- monoclinic HfO2 (P21/c), Nb on Hf's site next to interstitial N, charge -1, spin 1/2, about C1 symmetry, nucleus: Nb with 7 O at 2.00 to 2.33 Å and 1 N at 2.10 Å, part of the defect and with the most spin: HSE06 (remark: not checked against measurements; this charge is never the stable one) ⁹³Nb quadrupole coupling constant e²Qq/h 69.0 MHz, nuclear quadrupole coupling asymmetry η 0.89